monoclinic ordered Sn0.5Si0.25Ge0.25 (space group P2/c), m/n superlattice, m = 2, n = 2 by r2SCAN -> average distance d_avg from Ge to the 4 nearest atoms 2.611 Å, average distance d_avg from Si to the 4 nearest atoms 2.540 Å